DFT results

## La3Rh2Ag2Ge4 (Immm), Pt substituting for Ag, 1 in 6
rVV10 results
remark: doubtful: it includes the strain energy of another functional's geometry
ΔE<sub>sub</sub>: -1.6 eV

## ZnMgSr<sub>2</sub> (R3m, no. 160), (11-20) surface, film 9.5 angstroms in thickness
LDA results
electronic DOS in a window of about ±0.2 eV centered on the Fermi energy: 1.076 states/eV per atom

## In<sub>3</sub>CuRh<sub>2</sub>La<sub>3</sub> (P-62m, no. 189)
r2SCAN+SOC results
electronic DOS in a window of about ±0.2 eV centered on the Fermi energy: 0.674 states/eV per atom

## wurtzite-derived Mg<sub>2</sub>SbN<sub>3</sub> (Cmc2<sub>1</sub>, no. 36), (110) surface, film 10.2 angstroms in thickness
r2SCAN results
specific surface energy: 1.8 J/m^2

## MoNb<sub>2</sub>TaC<sub>2</sub> (P3m1, no. 156), substitutional Si on the C site (next to 6 Nb), 1-in-8 replacement
optPBE-vdW results
remark: doubtful: it includes the strain energy of another functional's geometry
ΔE<sub>sub</sub>: 3.6 eV

## SnGe<sub>2</sub>Si<sub>5</sub> (P3m1, no. 156), substitutional P on the Si site (site 4 of 10), 1-in-30 replacement
PBEsol results
electronic DOS in a window of about ±0.4 eV centered on the Fermi energy: 0.164 states/eV per atom

## CoV<sub>5</sub> (Cmmm, no. 65), (010) surface, film 18.3 angstroms in thickness
r2SCAN results
average nearest-neighbor distance: 2.478 Å
film thickness t from the outermost nuclear positions: 16.29 Å
minimum interatomic distance: 2.416 Å

## Cu<sub>2</sub>MgBa (P6<sub>3</sub>/mmc, no. 194), substitutional Mn on the Cu site, 1-in-16 replacement
N12 results
ΔE<sub>sub</sub>: 1.4 eV

## Ir<sub>6</sub>La<sub>2</sub>SrSi<sub>6</sub> (Fmmm, no. 69)
r2SCAN results
electronic DOS in a window of about ±0.4 eV centered on the Fermi energy: 0.322 states/eV per atom
mixing energy relative to SrIr<sub>2</sub>Si<sub>2</sub> and LaIr<sub>2</sub>Si<sub>2</sub> in the I4/mmm structure: 1.462 meV/atom

## potassium niobate (Amm2, no. 38), substitutional F on the O site (5-fold site), 1-in-24 replacement
r2SCAN results
a-axis lattice constant: 4.078 Å
unit-cell edge length b: 5.631 Å
cell length c: 5.631 Å
mean dopant–neighbour distance over the 2 closest atoms: 2.226 Å
ΔV/V (per-atom volumes): -0.666 %

## Zn<sub>6</sub>Se<sub>5</sub>Te (P31m, no. 157)
PBEsol results
m<sub>h</sub>* (harmonic average over directions): 0.251 m_e
Voigt–Reuss–Hill shear modulus: 27.11 GPa
Hill-averaged Young's modulus: 71.16 GPa
second-order elastic constant C<sub>11</sub>: 101.6 GPa
second-order elastic constant C<sub>12</sub>: 48.35 GPa

## Cs2NaLiGe2F12 (C2)
AM05 results
remark: doubtful: it includes the strain energy of another functional's geometry
ΔE<sub>f</sub>: -2.7 eV/atom

## Al<sub>3</sub>RhMg<sub>3</sub>Si<sub>2</sub> (P31m, no. 157)
r2SCAN results
electronic DOS in a window of about ±0.4 eV centered on the Fermi energy: 0.319 states/eV per atom

## PtPd3Bi8 (R-3), (0001) surface, 3.9 Å film
PBEsol results
specific surface energy: 0.4 J/m^2

## La2FeSnO6 (R-3), (11-20) surface, 11.6 Å film
r2SCAN results
remark: not the ground state
electron affinity: 3.6 eV

## Zr3AlS (Cmcm), Pb substituting for Zr (15-fold site), 1 in 18
MACE-MPA-0 (machine-learned potential) results
remark: doubtful: it relaxed to a cell whose proportions differ from the given one's by over 8%
ΔE<sub>sub</sub>: 2.3 eV

## Au4Al (Cmmm), (010) surface, 9.7 Å film
HSE06 results
remark: doubtful
workfunction: 4.9 eV

## PbAu<sub>2</sub>Yb<sub>2</sub> (P4/mbm, no. 127)
PBEsol results
remark: doubtful: the average over energy may be far from the value at the Fermi level itself, and can even change the other way
electronic DOS in a window of about ±0.4 eV centered on the Fermi energy: 4.693 states/eV per atom

## Ga<sub>2</sub>Mg<sub>5</sub>Ba (Immm, no. 71)
SCAN results
electronic DOS in a window of about ±0.4 eV centered on the Fermi energy: 0.387 states/eV per atom

## AlIn<sub>5</sub>N<sub>4</sub>As<sub>2</sub> (P3m1, no. 156), substitutional Cd on the In site (site 1 of 5), 1-in-15 replacement
PBEsol results
ΔE<sub>sub</sub>: -0.1 eV

## Ge<sub>2</sub>N<sub>2</sub>O (Cm, no. 8), substitutional Rh on the Ge site, 1-in-12 replacement
DD-PBE0 results
calculated widest band gap in the vicinity of the Fermi level: 3.038 eV
calculated gap between the highest occupied and lowest unoccupied levels: 3.038 eV
net spin magnetisation per cell: 1 μ_B
largest local magnetic moment (spin contribution): 0.514 μ_B

## La3Bi2Te (P-3m1), (11-20) surface, 4.6 Å film
r2SCAN+rVV10 results
specific surface energy: 0.9 J/m^2

## RuIrCuAl (P4mm), (110) surface, 10.1 Å film
LDA results
electronic DOS in a window of about ±0.2 eV centered on the Fermi energy: 0.823 states/eV per atom

## Ta3AsP2 (P-6m2), (11-20) surface, 5.0 Å film
r2SCAN results
calculated energy band gap: 0.0 eV

## 15R-silicon carbide, substitutional Se on the Si site (site 3 of 5), 1-in-35 replacement
r2SCAN+D4 results
calculated widest band gap in the vicinity of the Fermi level: 1.769 eV
calculated gap between the highest occupied and lowest unoccupied levels: 0.046 eV
measured: undoped SiC (15R, R3m): band gap = 3.02 eV

## Nb<sub>3</sub>N (Pnma, no. 62)
HSEsol results
electronic DOS in a window of about ±0.4 eV centered on the Fermi energy: 0.325 states/eV per atom

## delafossite copper aluminum oxide (R-3m, no. 166), substitutional In on the Cu site, 1-in-7 replacement
AM05 results
remark: doubtful: it includes the strain energy of another functional's geometry
ΔE<sub>sub</sub>: 0.7 eV

## Ga<sub>2</sub>Co (I4/mmm, no. 139), (100) surface, film 7.9 angstroms in thickness
r2SCAN results
electronic DOS in a window of about ±0.2 eV centered on the Fermi energy: 0.652 states/eV per atom

## AlZn<sub>2</sub>Ca<sub>4</sub> (R-3m, no. 166), (10-11) surface, film 8.7 angstroms in thickness
PBEsol results
workfunction: 2.6 eV

## GaRuMg (Amm2, no. 38), (100) surface, film 14.7 angstroms in thickness
r2SCAN results
electronic DOS in a window of about ±0.2 eV centered on the Fermi energy: 0.405 states/eV per atom

## Cr<sub>4</sub>V<sub>3</sub> (R3m, no. 160)
r2SCAN results
mean atomic volume: 12 Å³ per atom

## Zn<sub>4</sub>Rh<sub>4</sub>MgLi<sub>3</sub> (Cm, no. 8)
PBEsol results
calculated energy band gap: 0.0 eV